| Formula | Space group | Case | Method | Remark | Result |
|---|---|---|---|---|---|
| a-InGaZnO (In:Ga:Zn = 2:1:1) | - | In atom (bonded to 5 O; 3.66 Å from the defect) at an O vacancy holding one H (charge -1; as H on metal; the missing O was bonded to 1 In and 2 Ga; nearest metals Ga at 1.8 Å, In at 2.1 Å, Ga at 2.7 Å, In at 3.2 Å and Zn at 3.3 Å) | r²SCAN | not checked against measurements; a learned potential made the glass; it may ionize in a larger cell; metals trap two of the electrons, and in HSE06 such forms are almost never as stable as charge +1; includes a lasting rearrangement of the glass; without the cell's charged background, about 0.2 eV higher per unit of positive charge; with the core hole its sign may differ | In 1s binding energy shift without final-state effects, relative to the In average in the defect-free film -0.02 eV; initial-state indium 1s core-electron binding energy minus that of the same atom without the defect -0.24 eV |
| Si | Fd-3m | recoiling Si atom, bonded to 4 Si, 144-atom cell at 0 K, kicked about 3° off [311], 32° from pointing at a bonded neighbour, on a line that passes 1.2 Å from the Si atom 2.0 Å ahead, one trajectory after a recoil of 11.9 eV | r²SCAN molecular dynamics | - | PKA displacement magnitude Δr(t = 3.76 fs) 0.34 Å; PKA displacement magnitude Δr(t = 5.05 fs) 0.45 Å; PKA displacement magnitude Δr(t = 7.79 fs) 0.67 Å; PKA displacement magnitude Δr(t = 10.92 fs) 0.88 Å; PKA displacement magnitude Δr(t = 16.87 fs) 1.18 Å; PKA displacement magnitude Δr(t = 25.93 fs) 1.51 Å |
| dipolar dissociation (DD) channel e + V(O)H3 → O⁻ + [VH3]⁺ + e (gas phase, rearranged cation) | - | - | CCSD(T)//ωB97X-D3(BJ) | not checked against measurements; some of this molecule's thresholds have a large triples correction | thermochemical threshold E_th(0 K) 12.16 eV |
| Rh1 Si1 | #62 | freestanding 0.31 nm thick membrane with (010) surface orientation, made, conduction along [100] at 300 K, 2 atomic planes thick | PBEsol + non-self-consistent spin-orbit coupling on rescaled r²SCAN geometries | not checked against measurements; very sensitive to the Fermi level | ballistic Landauer conductance per width 1.68 G₀/nm; conductance per unit cross-section in the ballistic limit 0.424 ×10¹⁵ S/m²; ballistic conductance per unit area relative to bulk 3.59; σ/σ_bulk in the constant relaxation time approximation with τ = τ_bulk 7.08 |
| InGaZnO4 quenched into the amorphous state at 3 K ps⁻¹ | - | In atom (bonded to 5 O; 3.51 Å from the defect) at an O vacancy holding two H (charge +2; as one H on metal and a hydroxyl; the missing O was bonded to 1 In, 1 Ga and 2 Zn; nearest metals Ga at 1.9 Å, Zn at 2.1 Å, Zn at 2.5 Å, In at 2.6 Å and Ga at 3.5 Å) | HSE06 on r²SCAN geometries | such values missed their lab check, which had only other elements; a learned potential made the glass; includes a lasting rearrangement of the glass | C_Q(¹¹⁵In) 186 MHz |
| a-InGaZnO (In:Ga:Zn = 1:4:1) | - | O atom (bonded to 2 Ga and 1 Zn; 2.61 Å from the defect) at an O vacancy (charge 0; the missing O was bonded to 1 In and 2 Ga; nearest metals Ga at 1.3 Å, Ga at 1.7 Å, In at 2.5 Å, Ga at 3.1 Å and Ga at 3.4 Å) | LAK on r²SCAN geometries | such values missed their lab check; a learned potential made the glass | C_Q(¹⁷O) 5.80 MHz |
| the gas-phase silylation Ni(CH2CHCH2)Cp + Si2H6 → Ni(SiH3)Cp + SiH3CH2CHCH2 | - | - | ωB97M-V//ωB97X-D3(BJ) | not checked against measurements | enthalpy of reaction at 298 K 59.7 kJ mol⁻¹; reaction free energy ΔG at 100 °C and 1 bar 34.7 kJ mol⁻¹; reaction free energy ΔG at 200 °C and 1 bar 28.8 kJ mol⁻¹; reaction free energy ΔG at 300 °C and 1 bar 23.1 kJ mol⁻¹; reaction free energy ΔG at 400 °C and 1 bar 17.5 kJ mol⁻¹ |
| clean Cu(100) | - | ordered monolayer of the phosphonic acid C10H6F17O3P (R-PO(OH)2 → RPO3H* + ½ H2, R = 1H,1H,2H,2H-perfluorodecyl), 3.16 molecules/nm², 1 per cell | rev-vdW-DF2 | this kind of calculation missed its lab check; such tilts were far too large | chain tilt angle from the surface normal 43 ° |
| HF2⁻-induced Si–O bond scission in Si(CH3)3–OSiH3 (low-k OSG cluster model) in aqueous solution | - | microsolvated by 3 extra waters, 1 mol/L etchant, associative route | ωB97M-V/SMD//B3LYP-D4 | this method missed its lab check | E_elec(RC) rel. to isolated reactants -30.2 kJ mol⁻¹; electronic energy of the first saddle point (Si–F bond formation) measured from the separated reactants 25.9 kJ mol⁻¹; electronic energy of the intermediate adduct with respect to the isolated reactants 17.1 kJ mol⁻¹; E_elec(TS2, Si–O breaking and H transfer) − E_elec(separated reactants) 26.3 kJ mol⁻¹; electronic energy of the exit-channel complex relative to the separated-reactant asymptote -31.6 kJ mol⁻¹ |
| monolayer SnSe in the SnS structure | - | under +2% uniaxial strain along the armchair direction, zigzag lattice constant fixed, relaxed from a polar initial structure | r²SCAN | not checked against measurements | in-plane lattice constant along armchair 4.701 Å; lattice constant along the zigzag direction 4.158 Å; thickness t between the top and bottom planes of atoms 2.91 Å; cation off-centering along the armchair direction 0.496 Å; in-plane polarization P_2D 368 pC/m; metal-ion effective charge averaged over its polar off-centering 4.5 e |
| the gas-phase dissociation MnBr3 → MnBr2 + Br | - | - | CCSD(T)//ωB97X-D3(BJ) | not checked against measurements | 0 K bond dissociation energy 0.97 eV |
| gas-phase reaction Fe(Me-amd)3 + H2O → Fe(OH)(Me-amd)2 + HMe-amd | - | Me-amd: N,N'-dimethylacetamidinato | PBE0-D3(BJ) | a ground state's spin is unsure | size of the imaginary frequency along the reaction coordinate at the transition state 79 cm⁻¹; breaking O-H bond length in the transition state 0.997 Å; breaking Fe-N bond length in the transition state 3.058 Å; d_TS(N-H), forming bond 1.702 Å; d_TS(Fe-O), forming bond 2.911 Å |
| amorphous In-Ga-Zn oxide (In:Ga:Zn = 3:1:1) | - | In atom (bonded to 6 O; 3.71 Å from the defect) at an O vacancy (charge 0; the missing O was bonded to 2 In, 1 Ga and 1 Zn; nearest metals In at 1.4 Å, Ga at 1.7 Å, Zn at 2.5 Å, In at 2.5 Å and In at 3.7 Å) | LAK on r²SCAN geometries | such values missed their lab check, which had only other elements; a learned potential made the glass | C_Q(¹¹⁵In) -209 MHz |
| PCl3 on the bare ruthenium (0001) surface | - | coverage 0.99 per nm², reacted: split into P (on Ru) and 3 × Cl (on Ru), 3 P-Cl bonds opened | rev-vdW-DF2 | the same calculation in r2SCAN+rVV10 missed its lab check; other products may be lower | energy of reactive adsorption from the gas phase, negative for exothermic adsorption -6.89 eV |
| SiH3CH3* dissociation into CH3* + SiH3* on ScSi(010) with a mixed Sc/Si termination (c < a < b) | - | - | r²SCAN+rVV10//rev-vdW-DF2 | not checked against measurements; the program warned about an electronic state | ΔE_rxn (species adsorbed separately) 0.03 eV |
| Ge | #227 | C_Ge at the (111) extrinsic stacking fault, charge state 0, relative to its bulk site | r²SCAN (VASP) | not checked against measurements | site energy ΔE in a cubic (ABC) stacking environment, 1.2 Å from the central plane of the planar defect 0.003 eV; segregation energy in a hexagonally stacked layer 2.0 Å from the fault centre 0.039 eV; segregation energy in a hexagonally stacked layer 4.5 Å from the fault centre 0.047 eV; site energy ΔE in a cubic (ABC) stacking environment, 5.3 Å from the central plane of the planar defect -0.007 eV; site energy ΔE in a cubic (ABC) stacking environment, 8.6 Å from the central plane of the planar defect -0.006 eV |